Computed values

Task: estimate the r2SCAN+D3(BJ)-ATM result for the (100) face of Ti₄Mo [I4/m] (10.7 Å thin film).
Answer: density of states within about 0.2 eV of the Fermi level 1.476 states/eV per atom

Task: estimate the r2SCAN+SOC result for the (100) surface of Nb2PdSi2 [P4/mbm] (9.6 Å film).
Answer: density of states within about 0.2 eV of the Fermi level 0.743 states/eV per atom

Task: estimate the rMS-RPBEl result for the (110) face of Li₂MgIn [Fm3̄m] (9.4 Å thin film).
Answer: density of states within about 0.2 eV of the Fermi level 0.451 states/eV per atom

Task: estimate the hybrid DFT (HSE06) result for the (100) surface of In3Ga2Sn2 [C2/m] (15.3 Å film) (remark: doubtful).
Answer: density of states within about 0.2 eV of the Fermi level 0.340 states/eV per atom

Q: What does HISS give for the (110) face of TaO [Pm3̄m] (6.9 Å thin film)?
A: The density of states within about 0.2 eV of the Fermi level is 0.291 states/eV per atom.

Q: What does rev-vdW-DF2 give for the (100) face of SrAu₂Ag₂ [I4/mmm] (8.3 Å thin film) (remark: doubtful)?
A: The density of states within about 0.2 eV of the Fermi level is 0.453 states/eV per atom.

Task: estimate the BLYP result for the (100) surface of Ni3Fe [P4/nmm] (6.1 Å film).
Answer: density of states within about 0.2 eV of the Fermi level 1.402 states/eV per atom, spin polarisation near the Fermi level -76.27 % and largest spin moment on one atom 2.932 μB

Task: estimate the DFT (r2SCAN) result for a slab model of the (001) surface of Ta₁₀Nb (parent-cubic {510} orientation, thickness of about 7 Å, with replacement of the outermost tantalum by vanadium).
Answer: density of states within about 0.2 eV of the Fermi level 0.978 states/eV per atom

Task: estimate the DFT (PBEsol) result for the (112̄0) face of TiNb₃C₂As₂ [P3m1] (6.5 Å thin film).
Answer: density of states within about 0.2 eV of the Fermi level 0.543 states/eV per atom

Task: estimate the DFT (LDA) result for the (101̄0) face of SrAu₂AgZn₂ [P3̄m1] (7.7 Å thin film).
Answer: density of states within about 0.2 eV of the Fermi level 0.378 states/eV per atom

Task: estimate the hybrid DFT (HSE06) result for the (010) face of SrPt₂InSb [P2₁/m] (6.8 Å thin film).
Answer: density of states within about 0.2 eV of the Fermi level 0.505 states/eV per atom

Q: What does DFT (r2SCAN) give for Zr₄TiC₅ [I4/mmm]?
A: The density of states within about 0.2 eV of the Fermi level is 0.127 states/eV per atom.